Computed values

Compound, Symmetry, Case, experiment, Functional, Result
La2NiRuO6, P2_1/c, "Fe_Ni, 1-in-4 replacement", -, HSE06, theoretical widest gap near the Fermi level 0.519 eV; theoretical gap between filled and empty levels 0.519 eV; net spin moment of the cell 18 μB; largest spin moment on one atom 4.101 μB
Rh2O3(II)-type Al2O3, -, "As_Al, 1-in-16 replacement", "undoped Al2O3 (α (sapphire), R-3c): band gap 8.8 eV", r2SCAN, theoretical widest gap near the Fermi level 4.510 eV; theoretical gap between filled and empty levels 4.510 eV